compound & symmetry & functional & result \\
\hline
FrPdIO6 & P312 & DFT-r2SCAN & formation energy -0.70 eV/atom \\
TaW$_3$ & Cmcm & DFT-r2SCAN & nearest neighbours (Ta–W) 2.76 Å; nearest neighbours (W–W) 2.76 Å \\